DFT results

Formula; Space group; Method; Computed Eg^dir [eV]
FePS; P21/c; HSE06; 1.67
ZrGeTe₃Se; Pnma; r2SCAN+rVV10; 0.51